At the r2SCAN level, Ru substituting for In in phi-In₂Ag (with 6.25% ruthenium) shows a density of states N(E) averaged over approximately EF ± 0.4 eV of 0.409 states/eV per atom.

At the HISS level, HfZrS2Se2 in Pm shows a theoretical lowest direct bandgap of 1.824 eV and a mh* (harmonic average over directions) of 0.355 mₑ.

At the r²SCAN+rVV10 level, the (10-10) surface of MgCuAs in P63mc (17.7 Å film) shows a surface energy γ of 1.36 J m⁻².

According to PBEsol, TiLi₂Cs₂Te₄ in No. 3 has an electron band mass of 1.67 mₑ.